Calculated properties

- Pb2SiGeO6 (Cm): LDA (remark: doubtful: the cell and its end members may not have kept one structure) PbGeO3–PbSiO3 mixing energy (Cm endmembers as reference) 59.21 meV atom⁻¹